First-principles data

DFT (r2SCAN) run on Au6SrSi(10-10) slab (No. 166), 7.7 Å thin film finished: E_surf = 0.61 J/m2
DFT (PBEsol) run on Sn4NiPd(101) slab (No. 123), 11.0 Å thin film finished: E_surf = 0.68 J/m2